- Y$_{8}$In$_{2}$Ga (C2/m): r2SCAN magnitude of C$_{Q}$(Ga) 9.83 MHz, highest ν$_{NQR}$(Ga) 4.92 MHz
- Ba$_{2}$SiSe$_{4}$ (P2$_{1}$/m): r²SCAN+rVV10 electron density-of-states effective mass 1.5 mₑ, CB effective density of states at room temperature 4.7e+19 cm^-3, CB1–CB2 separation 0.06 eV, hole effective mass 0.68 mₑ, density of states effective mass of holes 1.8 mₑ, effective density of states in the valence band at room temperature 6.2e+19 cm^-3
- NpPu$_{2}$N$_{3}$ (Immm): r2SCAN Np 6d electron count per atom (filled states) 1.8, barycentre of the filled part of the Np 6d band referenced to the Fermi energy -3.10 eV, Np 5f electron count per atom (filled states) 3.8, barycentre of the filled part of the Np 5f band referenced to the Fermi energy -1.22 eV, Pu 6d electron count per atom (filled states) 1.7, barycentre of the filled part of the Pu 6d band referenced to the Fermi energy -2.92 eV
- KLiAgBr$_{3}$ (P2$_{1}$/m): r²SCAN with spin–orbit coupling VB spin splitting 0.00 meV, valence-band linear Rashba/Dresselhaus spin-splitting coefficient 0.00 eV Å, SOC-induced conduction-band spin splitting 0.00 meV, CB spin-splitting coefficient α 0.00 eV Å
- Y3ZrPt12 (P4/mmm): r2SCAN orbital-resolved DOS at E$_{F}$ for Y 4d (eV⁻¹ per Y atom) 0.21, orbital-resolved DOS at E$_{F}$ for Zr 4d (eV⁻¹ per Zr atom) 0.25, orbital-resolved DOS at E$_{F}$ for Pt 5d (eV⁻¹ per Pt atom) 0.61
- Cu$_{3}$Zn$_{2}$ (Fdd2): r2SCAN CIELAB lightness L* 84, a* (CIELAB colour) 2, colour coordinate b* 3, chroma (C*$_{ab}$) 3
- Zr$_{4}$GaP (P4/mcc): r2SCAN imaginary part of the interband dielectric function at 3 eV 12, imaginary part of the interband dielectric function at 5 eV 8.8
- YMgSb (I4/mmm): r²SCAN+rVV10 imaginary part of the interband dielectric function at 3 eV 13, imaginary part of the interband dielectric function at 5 eV 12